Pt2 Si1 (I4/mmm) by DFT (PBEsol) → resistivity–mean free path product in the basal plane 17.41 10⁻¹⁶ Ω m², bulk resistivity × MFP, c direction 6.255 10⁻¹⁶ Ω m²
C3 Nb2 Ta1 (P$\bar{3}$m1) by DFT (PBEsol) → resistivity–mean free path product in the basal plane 7.755 10⁻¹⁶ Ω m², bulk resistivity × MFP, c direction 7.943 10⁻¹⁶ Ω m², isotropic Poisson ratio (VRH) 0.228, longitudinal sound speed in the polycrystalline material 7.812 km s⁻¹, transverse elastic wave velocity in the polycrystal 4.638 km s⁻¹, elastic Debye temperature θ$_D$ 687.8 K
PdS (P63/mmc), on the lattice of NiS by DFT (r2SCAN) → resistivity–mean free path product in the basal plane 19.34 10⁻¹⁶ Ω m², bulk resistivity × MFP, c direction 7.702 10⁻¹⁶ Ω m²
AlB2-type MgB$_2$, uniaxially strained by -1.6% along [0001] by DFT (PBEsol) → resistivity–mean free path product in the basal plane 8.546 10⁻¹⁶ Ω m², bulk resistivity × MFP, c direction 9.665 10⁻¹⁶ Ω m², strain-induced change in total energy 2.084 meV per atom, uniaxial stress σ (positive in tension) -4.650 GPa